Calculated properties

PBEsol predicts that a N_i (q = 0) center in Nb (niobium) (32-site supercell, all Δμ = 0 relative to the elemental phases) (remark: doubtful: it includes the strain energy of another functional's geometry) has a defect formation enthalpy ΔH_f of -2.85 eV. PBE gives a (100) film of Ta4NbC5 (about 9 Å thick ({211} on the underlying cubic axes), with Ti for the outermost Ta) a DOS within ~0.2 eV of E_F of 0.365 states/eV per atom, a spin polarization P close to the Fermi level of -12.92 % and a max. atomic spin moment m_s of 0.164 Bohr magnetons.